First-principles data

At the r2SCAN meta-GGA level, cubic Co5LiS8 (F-43m) shows an average Li vibrational frequency ω_av of 407 cm^-1, an average Co vibrational frequency ω_av of 225 cm^-1 and an average S vibrational frequency ω_av of 284 cm^-1.